## orthorhombic Pu2Pt (space group Pnma, #62)
HSE06 hybrid DFT results
DOS within ~0.4 eV of E_F: 0.735 states/eV per atom
spin polarization ratio near the Fermi energy: 35.61 %
maximum site-projected spin moment: 5.028 μB

## tetragonal Ti2Rh (space group I4/mmm, #139), tantalum-for-rhodium substitution, 1/9 substitution
HSE06 hybrid DFT results
energy of substitution: 3.60 eV